HSE06 on r2SCAN+rVV10 geometries run on a parallel bilayer of MgCl2 in AbC AbC stacking, sites lettered from the bottom, anions in capitals (remark: not checked against measurements; the conduction edge is a shallow state that may depend on the vacuum's width) finished: CBM energy at the Γ point referenced to the top-surface vacuum level = -1.796 eV, layer 1 character of the conduction-band minimum (bottom layer = 1) = 50 %, layer 2 character of the conduction-band minimum (bottom layer = 1) = 50 %
r2SCAN+rVV10 run on hydroxylated α-cristobalite SiO₂(101) (single silanols, 4.9 OH/nm²), band of the bend of OH bonded to La (one mode per cell) at the reacting site after the step La-O-H* + HfCl4 → La-O-HfCl3* + HCl (earlier: LaCp3 binds at O-H and loses Cp as CpH, then H2O replaces the grafted group's Cp with OH, releasing CpH (twice)), in-plane cell area of 1.6 nm² (remark: such values missed their lab check in r2SCAN+rVV10; the product may have lower forms; less sure, as it couples to atoms that were held) finished: vibrational frequency in the harmonic approximation = 439 1/cm, harmonic frequency of the deuterated isotopologue (D replacing H) = 331 1/cm
optB86b-vdW on r2SCAN geometries run on Ti3SiC2 (P63/mmc), Li migration by the vacancy mechanism, on Si's site, paired with a vacancy of Si (remark: not checked against measurements) finished: solute–vacancy binding energy (positive = attractive) = -0.04 eV
r²SCAN run on Ti2CN (I41/amd), Hf migration by the vacancy mechanism, an ordered alloy, on Ti's site, paired with a vacancy of Ti (remark: this method missed its lab check) finished: activation energy for diffusion with a frozen-in vacancy concentration = 4.52 eV
r²SCAN run on hexagonal tantalum nitride (No. 187), freestanding 3.05 nm thick membrane with (10-10) surface orientation, made, asymmetric slab of 24 atomic layers, Ta-terminated top surface (remark: this method missed its lab check on elements' work functions) finished: mean work function φ (upper and lower surfaces) = 5.51 eV
HSE06 on r2SCAN geometries run on scandium-doped InSb (F-43m) with a dopant concentration of 4.5×10²⁰ atoms/cm³ (3.12% of the indium replaced), neutral dopant repeated periodically, cell clamped at the dopant-free r2SCAN+rVV10 lattice, SO coupling ignored (remark: not checked against measurements) finished: CB velocity ratio (doped/undoped, corrected for zone folding, at the EF expected for 1 e⁻ per dopant) = 0.92, Bloch spectral weight of the unfolded CB where EF would lie if each dopant donated one electron = 90 %, Sc character of the conduction band at the Fermi level corresponding to one electron per dopant = 4.6 %, replaced-atom character of the undoped conduction band at the energy corresponding to a filling of one electron per dopant = 1.7 %
vdW-DF2 run on (benzene)(1,3-cyclohexadiene)ruthenium adsorbed on bare Mo(110), non-dissociative adsorption, θ = 0.89 nm⁻² (remark: the same calculation in r2SCAN+rVV10 missed its lab check; partly dissociated, with a bond stretched by over 18%) finished: adsorption energy, negative when adsorption is favourable = -2.30 eV
PBEsol ΔSCF on r2SCAN+rVV10 geometries run on bare Co(0001), surface Co atom (bonded to 9 Co, and to Cl of the adsorbate; level with the adsorbate-free surface's top heavy atom; one of 6 alike) beside reacted SOCl2 (split into S (on Co), O (on Co) and 2 × Cl (on Co)), coverage 1.19 per nm² (remark: other products may be lower; about the mean of a spin-split line) finished: XPS chemical shift of Co 2p3/2 from the substrate component = -0.18 eV